Computed values

Formula & Case & Theory & Remark & Thermochemical threshold at 0 K [eV] \\
\hline
SH⁻ + SeCl fragmentation channel in DEA to gaseous SeCl(SH) & - & CCSD(T)//ωB97X-D3(BJ) & not checked against measurements & 0.10 \\
dissociative electron attachment to gas-phase IrCl(NH₂) yielding Cl⁻ and Ir(NH₂) & - & r2SCAN-D4//ωB97X-D3(BJ) & not checked against measurements; a ground state's spin is unsure & 0.52 \\
the gas-phase dissociative ionization e⁻ + GaF(OH) → Ga(OH) + F⁺ + 2 e⁻ & - & ωB97M-V//ωB97X-D3(BJ) & not checked against measurements & 20.55 \\
gas-phase reaction e + BiS → S⁺ + Bi + 2e & - & B2GP-PLYP-D3(BJ)//ωB97X-D3(BJ) & not checked against measurements & 13.52 \\
gas-phase ion-pair formation e⁻ + ZrCpH3 → ZrCpH2⁺ + H⁻ + e⁻ & - & B2GP-PLYP-D3(BJ)//ωB97X-D3(BJ) & not checked against measurements & 8.80 \\
gas-phase dissociative electron attachment e⁻ + RhCp(C2Me2) → Rh(C2Me2)⁻ + Cp & C2Me2: 2-butyne & B2GP-PLYP-D3(BJ)//ωB97X-D3(BJ) & not checked against measurements & 3.35 \\
gas-phase dissociative ionization e⁻ + AlH(OSiMe3) → Al(OSiMe3) + H⁺ + 2 e⁻ & - & CCSD(T)//ωB97X-D3(BJ) & not checked against measurements & 15.02 \\
NCO⁻ + GeCl₃ fragmentation channel in DEA to gaseous GeCl₃(NCO) & - & r2SCAN-D4//ωB97X-D3(BJ) & not checked against measurements & 0.33 \\
the gas-phase dissociative ionization e⁻ + Hf(OMe)4(AsH3) → Hf(OMe)3(AsH3)⁺ + OCH3 + 2 e⁻ & - & B2GP-PLYP-D3(BJ)//ωB97X-D3(BJ) & not checked against measurements & 9.56 \\
formation of the NCO⁺ fragment ion via e⁻ + Zn(NCO) → Zn + NCO⁺ + 2e⁻ in the gas phase & - & r2SCAN-D4//ωB97X-D3(BJ) & not checked against measurements & 13.77 \\
gas-phase dissociative electron attachment e⁻ + InMe2(NC4H8) → InMe2⁻ + NC4H8 & ligand: pyrrolidino & PBE0-D3(BJ)//ωB97X-D3(BJ) & not checked against measurements & 1.33 \\
ionizing collision of an electron with a free WF₂Cl₃ molecule producing WF₂Cl₂ + Cl⁺ + 2e & - & CCSD(T)//ωB97X-D3(BJ) & not checked against measurements & 16.23 \\
the gas-phase ion-pair formation e⁻ + ZrClBr → ZrCl⁺ + Br⁻ + e⁻ & - & CCSD(T)//ωB97X-D3(BJ) & not checked against measurements & 8.00 \\
dissociative attachment of a free electron to NbI₂ (gas phase, products NbI⁻ and I) & - & ωB97M-V//ωB97X-D3(BJ) & not checked against measurements; a ground state's spin is unsure & 2.12 \\
gas-phase dissociative electron attachment e⁻ + Zn(OMe)2 → Zn(OMe)⁻ + OCH3 & - & PBE0-D3(BJ)//ωB97X-D3(BJ) & not checked against measurements & 1.70 \\
gas-phase dissociative electron attachment e⁻ + B(iPr)Cl2 → BCl2⁻ + iPr & - & B2GP-PLYP-D3(BJ)//ωB97X-D3(BJ) & not checked against measurements & 2.93 \\
gas-phase dissociative ionization e⁻ + HfMeF → HfMe + F⁺ + 2 e⁻ & - & CCSD(T)//ωB97X-D3(BJ) & not checked against measurements; the spin-orbit correction may lower a closed shell slightly too much & 24.23 \\
electron-induced heterolytic cleavage LaOBr → LaBr⁺ + O⁻ in the gas phase & - & PBE0-D3(BJ)//ωB97X-D3(BJ) & not checked against measurements & 11.81 \\
gas-phase dissociative electron attachment e⁻ + iPrOH → CH3CHOH⁻ + CH3 & parent molecule: isopropanol & r2SCAN-D4//ωB97X-D3(BJ) & not checked against measurements & 3.76 \\
gas-phase electron–SbOBr₃ collision process yielding the SbBr₃⁺ fragment ion, a neutral O atom and 2 free electrons & - & B2GP-PLYP-D3(BJ)//ωB97X-D3(BJ) & not checked against measurements & 12.05 \\
gas-phase electron–InFBr₂ collision process yielding the InFBr⁺ fragment ion, a neutral Br atom and 2 free electrons & - & CCSD(T)//ωB97X-D3(BJ) & not checked against measurements & 11.48 \\
gas-phase dissociative electron attachment e⁻ + SnCl3(OtBu) → SnCl2(OtBu) + Cl⁻ & - & ωB97M-V//ωB97X-D3(BJ) & not checked against measurements & 0.04 \\
the gas-phase dissociative ionization e⁻ + Ge(OEt) → Ge + OEt⁺ (rearranged) + 2 e⁻ & - & r2SCAN-D4//ωB97X-D3(BJ) & not checked against measurements; an atom's spin-orbit lowering may be too small & 10.03 \\
the gas-phase dissociative ionization e⁻ + MoO2Me → Mo(O)Me + O⁺ + 2 e⁻ & - & CCSD(T)//ωB97X-D3(BJ) & not checked against measurements; a large triples correction & 20.14 \\
gas-phase dissociative ionization e⁻ + Ni(MeCp)F → Ni(MeCp) + F⁺ + 2 e⁻ & - & ωB97M-V//ωB97X-D3(BJ) & not checked against measurements & 22.61 \\
the gas-phase dissociative electron attachment e⁻ + MoH5 → MoH4⁻ + H & - & ωB97M-V//ωB97X-D3(BJ) & not checked against measurements & 0.80 \\
gas-phase dissociative electron attachment e⁻ + NbO(OMe)3 → Nb(OMe)3⁻ + O & - & PBE0-D3(BJ)//ωB97X-D3(BJ) & not checked against measurements & 7.51 \\
dissociative attachment of a free electron to HfFCl (gas phase, products HfCl⁻ and F) & - & B2GP-PLYP-D3(BJ)//ωB97X-D3(BJ) & not checked against measurements & 6.49 \\
electron-induced heterolytic cleavage MoCl₅ → MoCl₄⁺ + Cl⁻ in the gas phase & - & ωB97M-V//ωB97X-D3(BJ) & not checked against measurements & 7.07 \\
gas-phase electron–InCl₂(NiPr₂) collision process yielding the InCl(NiPr₂)⁺ fragment ion, a neutral Cl atom and 2 free electrons & - & r2SCAN-D4//ωB97X-D3(BJ) & not checked against measurements & 10.39 \\
the gas-phase dissociative electron attachment e⁻ + SnMe3I → SnMe2I + CH3⁻ & - & ωB97M-V//ωB97X-D3(BJ) & not checked against measurements & 2.85 \\
gas-phase dissociative ionization e⁻ + Sn(CH2tBu)Cl3 → Sn(CH2tBu)Cl2⁺ + Cl + 2 e⁻ & - & ωB97M-V//ωB97X-D3(BJ) & not checked against measurements & 11.12 \\